{"compound": "a-SiO2 (4.1 Si-CH3/nm²)", "system": "surface C atom (bonded to 3 H, and to O of the adsorbate; 0.1 Å below the adsorbate-free surface's top heavy atom) beside reacted H2O2 (split into OH (on Si) and CH4O (with CH3 from the slab, with no bond to the surface)), coverage 0.69 per nm²", "method": "r²SCAN+rVV10", "remark": "one small patch, and a learned potential made the glass; other products may be lower", "C–H bond length [Å]": 1.09, "substrate–adsorbate bond distance d(C–O) [Å]": 1.43}